Relaxed structures from a DFT study of Mg on Ga's site near the interface of amorphous Al2O3 on amorphous InGaZnO4

They can include metastable forms and reference structures, such as a clean host or a free molecule. Learned potentials proposed many of the starting structures, and made any amorphous part.

A periodic cell (Al52Ga19In20MgO158Zn20, net moment 1 μB), relaxed in r2SCAN:
270
Lattice="11 0 0 0 11 0 0 0 25.6374" pbc="T T T"
O 7.578 9.48 0.236
O 0.284 9.922 0.241
Mg 8.195 3.743 0.255
In 2.589 3.983 0.474
Zn 6.905 0.248 0.627
O 5.712 7.207 0.643
Zn 3.537 0.578 0.676
Ga 5.7 5.317 1.051
In 3.6 7.543 1.06
O 1.415 7.741 1.135
In 9.418 9.11 1.064
O 5.897 3.233 1.172
In 0.012 6.158 1.243
O 9.079 5.219 1.3
O 3.852 5.412 1.298
O 3.058 2.232 1.646
Zn 0.121 2.905 1.648
O 3.361 9.834 1.578
O 0.37 0.977 1.726
O 9.216 2.98 1.746
Zn 1.485 9.663 1.832
O 1.029 4.49 2.208
O 5.843 0.29 2.345
O 8.832 10.628 2.48
Ga 5.866 2.122 2.573
O 9.662 7.575 2.56
O 6.411 5.572 2.861
Ga 10.408 0.3 3.127
Zn 8.476 5.838 3.09
O 4.315 7.72 3.078
Ga 2.885 2.051 3.449
O 0.449 9.741 3.514
In 4.312 9.898 3.464
Zn 8.924 2.887 3.641
O 1.068 6.727 3.703
O 7.238 2.066 3.801
O 4.648 2.684 3.886
Zn 5.03 4.697 3.98
Ga 1.394 4.886 4
Ga 10.763 8.004 3.991
O 2.94 0.371 4.135
In 7.408 10.916 4.136
Zn 2.895 7.14 4.26
In 6.039 7.325 4.296
O 1.682 3.019 4.407
O 9.414 4.562 4.375
O 10.168 1.469 4.526
O 6.055 9.387 4.456
O 3.251 5.211 4.58
O 7.943 6.884 5.003
O 2.99 8.843 5.134
Zn 1.657 10.217 5.05
Ga 5.708 2.422 5.532
O 6.201 4.217 5.545
O 8.795 10.079 5.502
Zn 0.139 2.996 5.696
O 10.663 8.125 5.79
O 6.586 0.891 5.935
O 0.892 4.936 5.919
In 8.282 4.993 6.033
O 5.088 6.835 6.143
In 2.812 4.059 6.402
In 9.796 0.559 6.527
O 4.138 2.332 6.601
In 8.68 8.251 6.615
O 0.854 10.757 6.738
Zn 0.291 6.541 6.765
In 3.891 8.3 6.947
O 9.714 2.649 7.043
Zn 2.727 0.942 7.132
O 1.494 2.546 7.204
O 4.144 10.406 7.322
Zn 5.652 5.414 7.406
O 9.406 6.313 7.424
O 1.754 7.687 7.618
In 6.353 10.829 7.674
O 7.415 4.443 7.848
O 7.037 8.815 7.803
Ga 0.821 9.297 7.902
O 4.009 4.515 8.05
O 8.433 0.42 8.163
In 8.083 2.56 8.539
Ga 4.408 2.72 8.578
O 10.118 9.047 8.613
O 6.071 1.882 8.651
In 0.246 3.057 8.828
O 3.324 1.175 9.133
Zn 8.538 5.521 9.072
O 4.194 8.328 9.057
Ga 3.872 10.222 9.231
O 5.925 6.125 9.292
O 1.952 9.767 9.356
O 10.947 1.102 9.508
Zn 2.255 7.597 9.586
O 9.441 3.814 9.667
In 6.307 8.159 9.672
O 5.697 10.394 9.815
O 1.701 3.902 10.023
In 9.351 10.944 10.024
Zn 1.639 0.517 10.126
Ga 9.991 7.908 10.131
O 8.318 7.084 10.242
O 4.54 3.421 10.4
Ga 4.694 5.288 10.356
O 0.485 6.918 10.371
Zn 6.102 1.266 10.565
O 8.053 1.523 10.595
O 3.201 6.409 10.772
Ga 2.882 3.006 11.211
O 9.766 9.372 11.301
In 1.202 5.326 11.609
O 2.174 1.397 11.707
In 9.185 2.852 11.747
O 3.386 9.367 11.822
O 5.436 5.932 12.03
Zn 7.527 6.29 11.985
Ga 4.226 7.514 11.976
O 5.899 8.489 11.96
O 5.207 1.224 12.241
O 10.962 3.67 12.265
O 8.115 4.542 12.394
Zn 4.999 10.329 12.399
O 2.837 4.237 12.549
O 10.111 1.052 12.743
Ga 0.93 1.261 13.043
Ga 9.8 8.947 13.104
O 8.305 7.76 13.216
Ga 2.29 9.123 13.32
Zn 4.352 4.9 13.441
O 0.547 8.281 13.41
O 3.259 7.362 13.506
O 0.58 5.617 13.64
Ga 5.925 2.036 13.689
O 7.782 2.182 13.748
Ga 6.693 8.442 13.773
O 1.528 10.75 13.913
O 5.872 3.84 14.018
Al 0.065 3.995 14.06
Al 7.747 4.064 14.053
O 6.248 10.197 14.064
O 0.986 2.508 14.341
Al 0.648 6.99 14.645
O 9.489 9.941 14.597
In 9.307 1.073 14.782
O 9.434 3.799 14.834
O 7.467 5.588 15.028
O 3.123 9.242 15.104
O 5.738 7.613 15.22
O 4.13 5.703 15.344
Al 3.65 7.516 15.324
O 5.316 1.454 15.378
O 10.208 7.244 15.609
O 1.978 6.785 15.738
Al 1.95 10.441 15.657
Al 6.182 10.933 15.671
O 3.073 3.409 15.835
Al 5.831 5.693 15.826
Al 8.645 6.495 16.046
Al 1.409 2.525 16.086
O 0.666 4.272 16.079
Al 2.453 5.059 16.083
Al 9.831 8.982 16.065
O 7.825 0.31 16.218
O 2.248 1.003 16.315
Al 4.594 2.763 16.419
O 8.187 8.251 16.355
O 0.468 9.67 16.379
O 10.532 1.876 16.471
Al 9.819 3.579 16.663
O 5.747 4.104 16.777
O 5.528 9.753 16.793
Al 6.514 8.223 16.932
O 8.073 2.804 17.228
O 8.925 5.145 17.185
O 3.961 7.666 17.292
O 6.652 6.394 17.364
Al 7.285 4.318 17.622
O 2.723 10.163 17.7
Al 7.891 1.151 17.774
Al 4.187 9.314 17.846
O 4.287 1.937 17.934
O 2.521 5.221 17.855
O 1.535 2.59 18.064
Al 0.981 9.587 18.094
Al 2.627 1.055 18.153
Al 2.737 6.882 18.342
O 10.309 3.516 18.499
O 6.477 0.533 18.643
Al 10.877 1.797 18.642
Al 1.155 4.314 18.64
O 1.37 7.947 18.566
O 10.182 9.096 18.567
O 6.75 8.504 18.71
O 0.86 0.219 18.831
O 9.315 0.817 18.757
O 0.111 5.747 18.894
Al 7.203 6.79 19.144
Al 9.456 5.04 19.234
O 7.474 4.727 19.333
O 8.938 6.828 19.341
Al 10.689 7.437 19.28
Al 5.103 1.503 19.476
O 4.55 9.339 19.626
Al 9.467 10.305 19.659
Al 6.374 9.968 19.789
O 3.329 0.873 19.892
O 3.461 6.748 19.956
O 1.885 4.26 20.339
O 5.943 6.38 20.331
O 0.44 1.936 20.455
O 5.973 2.795 20.451
O 7.982 10.178 20.513
Al 0.957 0.217 20.723
Al 4.849 7.76 20.745
Al 6.148 4.616 20.774
O 2.028 9.763 20.832
O 5.557 0.34 20.877
O 9.781 4.695 20.967
O 0.097 7.475 21.008
Al 3.735 10.438 20.956
Al 2.953 5.484 21.069
O 10.426 10.387 21.09
Al 1.307 3.02 21.474
O 6.207 8.761 21.455
O 4.377 4.57 21.637
Al 6.588 1.64 21.809
Al 0.07 5.785 21.84
Al 1.645 8.187 21.765
O 3.612 8.327 21.982
Al 7.582 9.612 22.139
O 8.244 2.313 22.224
O 1.847 6.321 22.16
O 7.179 4.859 22.284
Al 8.842 4.16 22.38
O 0.991 0.47 22.54
O 2.7 2.444 22.476
O 0.525 4.033 22.654
O 3.853 10.937 22.764
Al 4.142 3.356 22.905
Al 10.593 10.248 22.875
O 6.968 0.091 23.001
O 9.051 9.081 23.003
O 5.609 2.387 23.125
O 9.815 5.958 23.117
Al 2.46 0.863 23.307
O 0.746 8.859 23.281
O 5.016 6.508 23.514
Al 4.136 7.969 23.61
Al 6.543 5.781 23.673
Al 5.337 10.858 23.739
Al 9.284 7.469 23.779
Al 8.71 1.741 23.866
O 9.315 3.535 24.116
O 9.992 0.529 24.188
O 7.579 7.16 24.197
Al 0.069 3.966 24.325
O 5.359 9.154 24.259
O 4.042 3.463 24.673
O 2.826 8.072 24.755
O 2.136 0.557 24.97
Al 5.724 2.672 25.012
O 6.581 4.642 25.043
Al 1.04 8.4 25.015
O 5.177 0.835 25.23
O 7.519 1.904 25.189
O 0.972 5.161 25.247
Al 6.563 8.238 25.187
O 0.551 2.59 25.332
O 10.254 7.659 25.269
Al 0.425 0.757 25.484

A periodic cell (Al52Ga19In20MgO158Zn20, charge +1), relaxed in r2SCAN:
270
Lattice="11 0 0 0 11 0 0 0 25.6374" pbc="T T T"
Mg 8.144 3.684 0.135
O 7.591 9.461 0.21
O 0.287 9.9 0.24
In 2.622 3.996 0.456
Zn 6.845 0.179 0.626
O 5.744 7.212 0.65
Zn 3.505 0.574 0.678
Ga 5.713 5.323 1.046
In 3.644 7.567 1.046
In 9.424 9.063 1.04
O 1.455 7.739 1.122
O 5.871 3.205 1.154
O 3.868 5.425 1.288
In 0.109 6.152 1.286
O 9.165 4.956 1.449
Zn 0.255 2.875 1.638
O 3.362 9.826 1.577
O 0.146 0.991 1.673
O 2.969 2.224 1.655
O 9.319 3.481 1.716
Zn 1.494 9.636 1.821
O 1.071 4.477 2.228
O 5.797 0.251 2.339
O 9.686 7.452 2.524
O 8.838 10.455 2.532
Ga 5.925 2.084 2.554
O 6.453 5.564 2.845
Ga 10.369 0.237 3.149
O 4.351 7.723 3.075
Zn 8.459 5.889 3.213
O 7.463 1.929 3.519
Ga 2.927 2.057 3.474
O 0.459 9.708 3.493
In 4.315 9.9 3.468
Zn 9.001 2.921 3.706
O 1.109 6.715 3.655
O 4.721 2.649 3.879
Zn 5.087 4.682 3.981
Ga 1.445 4.882 4.013
Ga 10.784 7.963 3.967
O 2.93 0.365 4.121
In 7.421 10.875 4.136
Zn 2.93 7.131 4.251
In 6.033 7.335 4.34
O 1.724 3.024 4.44
O 9.46 4.593 4.404
O 10.216 1.464 4.508
O 6.037 9.395 4.515
O 3.301 5.202 4.573
O 7.936 6.872 5.031
Zn 1.655 10.206 5.046
O 2.993 8.834 5.123
O 6.278 4.165 5.503
O 8.806 10.099 5.538
Ga 5.641 2.434 5.608
Zn 0.166 3.019 5.723
O 10.656 8.101 5.753
O 6.613 0.944 5.876
O 0.923 4.972 5.912
In 8.319 4.965 6.083
O 5.075 6.825 6.166
In 2.813 4.098 6.435
In 9.801 0.598 6.543
O 4.085 2.34 6.612
In 8.707 8.264 6.648
O 0.866 10.774 6.731
Zn 0.306 6.562 6.788
In 3.893 8.323 6.948
O 9.662 2.706 6.99
Zn 2.68 0.956 7.158
O 1.47 2.589 7.236
O 4.157 10.432 7.307
O 9.426 6.312 7.44
Zn 5.664 5.474 7.474
O 1.757 7.715 7.617
In 6.367 10.846 7.634
O 7.033 8.826 7.794
O 7.391 4.48 7.879
Ga 0.828 9.326 7.919
O 4.032 4.525 8.055
O 8.43 0.448 8.167
In 8.07 2.584 8.547
O 6.059 1.895 8.617
Ga 4.397 2.736 8.608
O 10.117 9.048 8.588
In 0.249 3.089 8.876
O 3.317 1.191 9.132
Zn 8.54 5.545 9.101
O 4.194 8.352 9.051
Ga 3.884 10.246 9.219
O 5.926 6.157 9.343
O 1.961 9.791 9.358
O 10.948 1.1 9.455
Zn 2.269 7.616 9.593
O 9.436 3.829 9.666
In 6.31 8.198 9.688
O 5.709 10.417 9.789
O 1.721 3.927 10.038
Zn 1.631 0.532 10.135
Ga 10 7.929 10.131
In 9.345 10.984 10.051
O 8.324 7.114 10.246
O 4.545 3.435 10.418
Ga 4.706 5.303 10.409
O 0.494 6.937 10.364
Zn 6.096 1.267 10.558
O 8.039 1.558 10.589
O 3.208 6.427 10.783
Ga 2.885 3.021 11.239
O 9.777 9.395 11.295
In 1.209 5.354 11.624
O 2.162 1.413 11.707
In 9.166 2.87 11.772
O 3.38 9.38 11.829
Zn 7.528 6.318 11.997
Ga 4.226 7.534 11.992
O 5.895 8.511 11.958
O 5.437 5.953 12.069
O 5.199 1.236 12.234
O 10.953 3.689 12.257
O 8.101 4.564 12.396
Zn 4.977 10.346 12.428
O 2.837 4.256 12.565
O 10.099 1.055 12.718
Ga 0.916 1.263 13.043
Ga 9.797 8.965 13.105
O 8.3 7.783 13.213
Ga 2.278 9.126 13.323
O 0.536 8.284 13.409
Zn 4.347 4.915 13.467
O 3.246 7.368 13.511
O 0.574 5.627 13.647
Ga 5.92 2.045 13.686
O 7.78 2.192 13.732
Ga 6.688 8.456 13.78
O 1.513 10.754 13.909
O 5.868 3.845 14.024
Al 0.055 4.005 14.059
Al 7.735 4.081 14.057
O 6.234 10.209 14.066
O 0.968 2.512 14.336
O 9.484 9.955 14.6
Al 0.637 7 14.654
In 9.295 1.081 14.782
O 9.424 3.806 14.831
O 7.459 5.601 15.032
O 3.116 9.252 15.102
O 5.73 7.624 15.222
Al 3.639 7.525 15.329
O 5.307 1.464 15.373
O 4.122 5.713 15.353
O 10.197 7.252 15.616
O 1.968 6.792 15.745
Al 1.939 10.447 15.653
Al 6.167 10.942 15.674
O 3.062 3.415 15.828
Al 5.824 5.704 15.835
Al 1.399 2.528 16.081
O 0.655 4.274 16.081
Al 2.442 5.064 16.083
Al 8.635 6.503 16.055
Al 9.821 8.991 16.072
O 7.811 0.317 16.216
O 2.24 1.007 16.31
Al 4.584 2.772 16.415
O 8.175 8.261 16.355
O 0.463 9.671 16.374
O 10.522 1.878 16.466
Al 9.811 3.581 16.661
O 5.737 4.111 16.779
O 5.52 9.762 16.799
Al 6.505 8.232 16.935
O 8.064 2.806 17.225
O 8.917 5.147 17.189
O 3.954 7.671 17.293
O 6.647 6.402 17.368
Al 7.277 4.317 17.621
O 2.713 10.167 17.7
Al 7.882 1.154 17.772
Al 4.177 9.319 17.845
O 4.277 1.938 17.928
O 2.513 5.22 17.855
Al 2.618 1.055 18.146
O 1.525 2.586 18.063
Al 0.974 9.584 18.088
Al 2.728 6.882 18.337
O 10.3 3.513 18.499
O 6.468 0.536 18.65
Al 10.868 1.793 18.639
Al 1.148 4.311 18.635
O 1.363 7.948 18.572
O 10.17 9.089 18.552
O 6.744 8.508 18.715
O 0.848 0.212 18.831
O 9.305 0.814 18.754
O 0.106 5.743 18.898
Al 7.199 6.793 19.143
Al 9.45 5.037 19.23
O 7.465 4.722 19.334
O 8.932 6.824 19.347
Al 10.683 7.433 19.279
Al 5.087 1.502 19.468
O 4.545 9.341 19.626
Al 9.458 10.298 19.645
Al 6.369 9.971 19.787
O 3.324 0.868 19.889
O 3.46 6.743 19.949
O 1.884 4.25 20.335
O 5.944 6.382 20.337
O 5.952 2.794 20.447
O 0.431 1.924 20.458
O 7.977 10.177 20.512
Al 0.946 0.206 20.718
Al 4.845 7.761 20.732
Al 6.142 4.615 20.762
O 2.022 9.755 20.835
O 5.551 0.338 20.887
O 9.773 4.685 20.967
O 0.091 7.461 21.01
Al 3.723 10.433 20.951
Al 2.953 5.477 21.059
O 10.419 10.366 21.079
Al 1.31 3.007 21.465
O 6.198 8.764 21.465
O 4.376 4.568 21.641
Al 6.574 1.636 21.781
Al 0.072 5.765 21.835
Al 1.644 8.168 21.755
O 3.608 8.313 21.973
Al 7.588 9.599 22.133
O 8.231 2.287 22.192
O 1.848 6.308 22.157
O 7.175 4.834 22.279
Al 8.828 4.109 22.352
O 0.977 0.446 22.543
O 2.697 2.421 22.471
O 0.53 4.015 22.649
O 3.841 10.921 22.765
Al 4.14 3.336 22.886
Al 10.589 10.215 22.856
O 6.999 0.093 23.015
O 9.053 9.052 22.996
O 5.605 2.357 23.126
O 9.849 5.928 23.143
Al 2.445 0.845 23.308
O 0.738 8.83 23.28
O 5.029 6.511 23.538
Al 4.144 7.969 23.595
Al 6.552 5.773 23.658
Al 5.339 10.852 23.715
Al 8.652 1.653 23.822
Al 9.309 7.445 23.772
O 9.286 3.496 24.089
O 9.961 0.483 24.167
O 7.603 7.135 24.194
O 5.372 9.151 24.245
Al 0.043 3.955 24.307
O 4.042 3.445 24.66
O 2.843 8.076 24.747
O 2.104 0.555 24.976
Al 5.687 2.621 25.011
Al 1.059 8.389 25.005
O 6.59 4.657 25.05
O 5.154 0.807 25.225
O 7.511 1.864 25.199
Al 6.574 8.221 25.157
O 0.502 2.568 25.311
O 0.959 5.126 25.267
O 10.264 7.61 25.289
Al 0.369 0.737 25.448

A periodic cell (Al52Ga19In20MgO158Zn20, charge +1), relaxed in r2SCAN:
270
Lattice="11 0 0 0 11 0 0 0 25.6374" pbc="T T T"
Mg 8.198 3.705 0.012
O 7.614 9.438 0.2
O 0.318 9.973 0.277
In 2.635 3.98 0.43
Zn 6.848 0.148 0.633
O 5.793 7.167 0.63
Zn 3.501 0.595 0.665
O 9.745 4.515 1.011
In 3.693 7.569 1.021
In 9.45 9.065 1.047
Ga 5.72 5.277 1.067
O 1.508 7.79 1.125
O 5.758 3.194 1.152
O 3.871 5.433 1.25
In 0.214 6.178 1.302
Zn 0.138 3.033 1.512
O 10.905 1.164 1.605
O 3.392 9.85 1.554
O 2.933 2.214 1.654
Zn 1.533 9.662 1.835
O 8.512 4.4 1.87
O 1.135 4.468 2.253
O 5.803 0.229 2.355
Ga 5.919 2.072 2.537
O 9.694 7.37 2.513
O 8.845 10.38 2.561
O 6.372 5.594 2.898
Ga 10.335 0.292 3.111
O 4.344 7.751 3.056
Zn 8.444 5.885 3.25
O 7.547 1.867 3.342
Ga 2.909 2.068 3.47
O 0.437 9.745 3.46
In 4.311 9.909 3.466
O 1.11 6.725 3.634
Zn 8.905 2.984 3.748
O 4.729 2.623 3.881
Ga 10.78 7.972 3.943
Zn 5.071 4.66 4.014
Ga 1.463 4.887 4.029
O 2.904 0.364 4.095
In 7.413 10.847 4.112
Zn 2.928 7.144 4.221
In 6.018 7.322 4.333
O 10.198 1.481 4.504
O 1.759 3.037 4.495
O 9.553 4.551 4.471
O 6.021 9.382 4.539
O 3.308 5.224 4.593
O 7.935 6.841 5.028
Zn 1.632 10.212 5.03
O 2.974 8.839 5.114
O 6.333 4.111 5.476
O 8.779 10.098 5.549
Ga 5.616 2.42 5.623
Zn 0.121 3.075 5.705
O 10.647 8.11 5.728
O 6.625 0.949 5.83
O 0.937 5.004 5.923
In 8.332 4.949 6.111
O 5.086 6.826 6.178
In 2.796 4.094 6.446
In 9.79 0.616 6.51
O 4.066 2.329 6.62
In 8.701 8.26 6.636
O 0.859 10.783 6.725
Zn 0.305 6.586 6.784
In 3.886 8.329 6.931
O 9.624 2.725 6.982
Zn 2.642 0.967 7.16
O 1.432 2.6 7.235
O 4.163 10.439 7.288
O 9.428 6.321 7.445
Zn 5.659 5.501 7.506
O 1.749 7.732 7.615
In 6.374 10.839 7.597
O 7.037 8.822 7.797
O 7.374 4.496 7.898
Ga 0.826 9.342 7.922
O 8.427 0.454 8.142
O 4.037 4.518 8.051
In 8.06 2.586 8.547
O 6.056 1.884 8.597
Ga 4.396 2.732 8.61
O 10.115 9.057 8.594
In 0.241 3.088 8.887
O 4.187 8.355 9.036
O 3.307 1.192 9.127
Zn 8.541 5.546 9.111
Ga 3.886 10.254 9.194
O 5.917 6.164 9.371
O 1.964 9.799 9.355
O 10.945 1.101 9.473
Zn 2.274 7.619 9.589
O 9.428 3.826 9.668
In 6.3 8.206 9.69
O 5.706 10.415 9.775
O 1.727 3.915 10.041
In 9.339 10.96 10.01
Zn 1.628 0.527 10.149
Ga 10.003 7.923 10.13
O 8.325 7.113 10.25
O 4.549 3.425 10.42
Ga 4.704 5.294 10.43
O 0.499 6.931 10.36
Zn 6.099 1.249 10.55
O 8.041 1.538 10.579
O 3.206 6.425 10.784
Ga 2.887 3.006 11.242
O 9.777 9.393 11.288
In 1.213 5.345 11.621
O 2.166 1.4 11.723
In 9.162 2.848 11.773
O 3.367 9.368 11.842
Zn 7.526 6.302 11.995
Ga 4.218 7.528 11.999
O 5.884 8.508 11.954
O 5.433 5.947 12.086
O 5.199 1.227 12.229
O 10.947 3.682 12.247
O 8.093 4.544 12.394
Zn 4.962 10.34 12.43
O 2.843 4.249 12.56
O 10.099 1.055 12.741
Ga 0.917 1.248 13.058
Ga 9.79 8.953 13.092
O 8.291 7.771 13.206
Ga 2.267 9.113 13.332
O 0.527 8.267 13.406
Zn 4.343 4.906 13.478
O 3.238 7.35 13.517
O 0.585 5.605 13.648
Ga 5.912 2.032 13.687
O 7.772 2.177 13.735
Ga 6.679 8.443 13.775
O 1.496 10.735 13.927
O 5.862 3.831 14.031
Al 0.047 3.988 14.046
Al 7.73 4.064 14.057
O 6.223 10.194 14.066
O 0.977 2.512 14.337
Al 0.634 6.981 14.649
O 9.473 9.941 14.586
In 9.286 1.069 14.789
O 9.423 3.792 14.829
O 7.454 5.58 15.035
O 3.103 9.233 15.109
O 5.729 7.607 15.222
Al 3.632 7.507 15.334
O 5.299 1.448 15.374
O 4.117 5.697 15.361
O 10.187 7.228 15.6
O 1.96 6.776 15.747
Al 1.925 10.421 15.672
Al 6.159 10.926 15.674
O 3.055 3.399 15.837
Al 5.819 5.681 15.839
Al 9.811 8.967 16.042
Al 1.392 2.513 16.087
O 0.646 4.259 16.103
Al 2.433 5.048 16.087
Al 8.63 6.481 16.057
O 7.804 0.295 16.218
O 2.224 0.987 16.315
Al 4.575 2.751 16.423
O 8.175 8.242 16.356
O 0.44 9.645 16.39
O 10.519 1.864 16.467
Al 9.814 3.569 16.664
O 5.731 4.089 16.79
O 5.513 9.745 16.799
Al 6.502 8.216 16.931
O 8.064 2.781 17.218
O 8.916 5.129 17.192
O 3.951 7.654 17.289
O 6.649 6.382 17.369
Al 7.28 4.29 17.622
O 2.694 10.135 17.694
Al 7.875 1.133 17.776
Al 4.168 9.302 17.842
O 4.259 1.903 17.927
O 2.509 5.208 17.855
O 1.516 2.566 18.068
Al 0.955 9.555 18.107
Al 2.598 1.025 18.151
Al 2.731 6.867 18.34
O 10.289 3.496 18.516
Al 10.863 1.778 18.646
Al 1.151 4.294 18.637
O 1.359 7.918 18.591
O 10.176 9.066 18.604
O 6.463 0.512 18.658
O 6.754 8.49 18.71
O 0.844 0.197 18.834
O 9.3 0.798 18.756
O 0.106 5.716 18.944
Al 7.202 6.78 19.138
O 7.471 4.675 19.339
Al 9.448 5.016 19.254
Al 10.68 7.411 19.315
O 8.929 6.796 19.357
Al 5.061 1.457 19.463
O 4.548 9.311 19.617
Al 9.456 10.291 19.663
Al 6.371 9.94 19.79
O 3.313 0.815 19.892
O 3.482 6.724 19.94
O 1.918 4.225 20.315
O 5.952 6.353 20.324
O 5.918 2.756 20.434
O 0.43 1.916 20.463
O 7.973 10.168 20.523
Al 0.95 0.195 20.723
Al 6.12 4.583 20.74
Al 4.86 7.736 20.723
O 2.001 9.723 20.83
O 5.532 0.288 20.892
O 9.745 4.695 21.02
Al 2.969 5.459 21.044
Al 3.712 10.369 20.974
O 0.067 7.436 21.052
O 10.415 10.371 21.093
Al 1.343 2.99 21.455
O 6.221 8.728 21.453
O 4.388 4.551 21.632
Al 6.532 1.577 21.752
Al 1.637 8.156 21.765
Al 0.111 5.736 21.869
O 3.637 8.346 21.955
O 8.207 2.163 22.096
O 1.893 6.323 22.134
Al 7.604 9.563 22.139
Al 8.742 3.913 22.23
O 7.165 4.769 22.25
O 2.733 2.384 22.426
O 0.994 0.43 22.543
O 0.614 4.035 22.621
O 3.844 10.897 22.797
Al 4.156 3.306 22.865
Al 10.598 10.208 22.862
O 7.016 0.065 23.032
O 9.071 9.012 22.997
O 5.621 2.324 23.117
Al 2.453 0.848 23.313
O 10.093 5.914 23.333
O 0.754 8.837 23.295
O 5.076 6.521 23.489
Al 6.573 5.732 23.636
Al 4.176 7.971 23.575
Al 5.35 10.832 23.735
Al 8.607 1.583 23.777
Al 9.386 7.426 23.807
O 9.251 3.451 23.93
O 9.945 0.461 24.14
Al 10.977 4.135 24.24
O 7.667 7.067 24.186
O 5.418 9.125 24.24
O 4.04 3.417 24.629
O 2.879 8.1 24.731
O 2.08 0.642 24.985
Al 5.692 2.63 25.011
O 6.569 4.601 25.019
Al 1.097 8.44 25.023
Al 6.625 8.175 25.137
O 5.174 0.798 25.236
O 7.534 1.866 25.208
O 0.422 2.655 25.221
O 1.044 5.162 25.264
O 10.311 7.665 25.329
Al 0.326 0.824 25.42
